DFT results

Calculations on a (10-11)-oriented surface of CaIr2O6 (P-31m) (9.9 Å slab) with MVS (remark: doubtful) yield an IP of 5.5 eV.
Calculations on a (100)-oriented surface of CsPb2Cl5 (Immm) (10.8 Å slab) with DFT (r2SCAN) yield an IP of 6.4 eV.
With DFT (r2SCAN), we obtain for a (001)-oriented surface of PbO2 (Pnma) (14.1 Å slab) (remark: doubtful: the cells may differ in a second way, such as a distortion that only some of them made, so their differences needn't come from the stated change) an IP of 8.2 eV.
Calculations on a (010)-oriented surface of In2MnNiO6 (P21/c) (8.0 Å slab) with hybrid DFT (HSE06) yield an IP of 7.2 eV.
With HISS, we obtain for the (100) surface of InGaAs2 (P-4m2) (10.4 Å film) an IP of 5.4 eV.
With hybrid DFT (HSE06), we obtain for a (11-20)-oriented surface of Pb2CdSTe2 (P-3m1) (10.8 Å slab) an IP of 5.1 eV.
Calculations on a neutral vacant Sn site (Va_Sn) (6-fold site) in a sheet of Sn2S3 (30-atom supercell) with TPSS (remark: doubtful) yield an IP of 5.9 eV.
With DFT-PBEsol, we obtain for a (010)-oriented surface of Li2UTe3 (C2/m) (12.7 Å slab) an IP of 4.2 eV.